Computed values

We ran r2SCAN+rVV10 on H-covered 4H-SiC(11-20) (bare starting surface, 1.9 H nm⁻²) (1.07 nm² cell) and found that its mean Bader charge before modification of surface Si bonded to 1 H of the added atoms is 2.76 e, its Q_Bader (mean, after modification) of surface Si bonded to 1 added H is 2.89 e, its average backbond length to C before the modification for surface Si bound to 1 of the added H (intact backbonds only) is 1.796 angstrom and its average length of the unbroken Si–C back bonds after surface modification, for surface Si atoms with 1 added H attached is 1.876 angstrom.
When bare TiO2-terminated tetragonal SrTiO3(001) after adsorption of 0.8 HF per nm² (1.21 nm² cell) is calculated with r2SCAN+rVV10, the mean Bader charge before modification of surface Ti bonded to 1 F of the added atoms is 2.29 e, the Q_Bader (mean, after modification) of surface Ti bonded to 1 added F is 2.39 e, the average backbond length to O before the modification for surface Ti bound to 1 of the added F (intact backbonds only) is 1.929 angstrom and the average length of the unbroken Ti–O back bonds after surface modification, for surface Ti atoms with 1 added F attached is 2.023 angstrom.
We ran r2SCAN+rVV10 on initially clean m-ZrO2(001) with 11.2 HCl/nm² adsorbed (rearranged structure) (1.07 nm² cell) (remark: a rebuilt layer, which a real surface needn't reach) and found that its mean Bader charge on the unmodified surface, lifted O bonded to 2 added H is -1.23 e, its mean q_Bader(O) after modification, lifted surface O bonded to 2 added H atoms is -1.22 e, its average length on the unmodified surface of the back bonds to Zr that stay intact, for surface O later lifted and bonded to 2 added H is 1.935 angstrom and its mean interatomic distance r(O–Zr) in the modified structure for intact back bonds of outward-displaced surface O coordinated by 2 added H is 2.290 angstrom.
When a rearranged form of bare C54-TiSi2(001), after adsorbing 0.6 S per nm² (1.57 nm² cell) is calculated with r2SCAN+rVV10 (remark: a rebuilt layer, which a real surface needn't reach), the mean Bader charge before modification of surface Si bonded to 1 S of the added atoms is -0.56 e, the Q_Bader (mean, after modification) of surface Si bonded to 1 added S is 0.01 e, the mean length of the intact back bonds to Si, Ti before the modification (surface Si bonded to 1 S of the added atoms) is 2.621 Å and the mean length of the intact back bonds to Si, Ti after the modification (surface Si bonded to 1 S of the added atoms) is 2.654 Å.
We ran r2SCAN+rVV10 on NH2/H-terminated GaN(10-10) (NH2 on every top Ga, H on every top N) with 1.0 NH2 nm⁻² exchanged for Cl (0.99 nm² cell) and found that its mean Bader charge before modification of surface Ga bonded to 1 Cl of the added atoms is 1.69 e, its Q_Bader (mean, after modification) of surface Ga bonded to 1 added Cl is 1.67 e, its average backbond length to N before the modification for surface Ga bound to 1 of the added Cl (intact backbonds only) is 1.954 angstrom and its average length of the unbroken Ga–N back bonds after surface modification, for surface Ga atoms with 1 added Cl attached is 1.927 angstrom.
When the reconstructed clean β-Si3N4(0001) surface after adsorption of 18.7 H/nm² (1.50 nm² cell) is calculated with r2SCAN+rVV10 (remark: a rebuilt layer, which a real surface needn't reach), the mean Bader charge before modification of surface Si bonded to 1 H of the added atoms is 3.09 e, the Q_Bader (mean, after modification) of surface Si bonded to 1 added H is 3.13 e, the average backbond length to N before the modification for surface Si bound to 1 of the added H (intact backbonds only) is 1.715 angstrom and the average length of the unbroken Si–N back bonds after surface modification, for surface Si atoms with 1 added H attached is 1.724 angstrom.
We ran r2SCAN+rVV10 on α-quartz SiO2(0001) with 9.7 F per nm², after adsorbing 5.6 HF per nm² (1.44 nm² cell) (remark: a rebuilt layer, which a real surface needn't reach) and found that its mean Bader charge on the unmodified surface, lifted O bonded to 2 added H is -1.68 e and its mean q_Bader(O) after modification, lifted surface O bonded to 2 added H atoms is -1.21 e.
When initially bare Rh(111), after adsorbing 24.1 H per nm² (0.75 nm² cell) is calculated with r2SCAN+rVV10 (remark: a rebuilt layer, which a real surface needn't reach; r2SCAN+rVV10's magnetism here may be an artefact), the mean Bader charge before modification of surface Rh bonded to 3 H of the added atoms is -0.03 e, the Q_Bader (mean, after modification) of surface Rh bonded to 3 added H is 0.11 e, the mean Rh–Rh back-bond length before modification, for back bonds that stay intact, surface Rh bonded to 3 of the added H is 2.669 angstrom and the dbb(Rh–Rh), mean over intact back bonds, after modification, surface Rh bonded to 3 added H is 2.694 angstrom.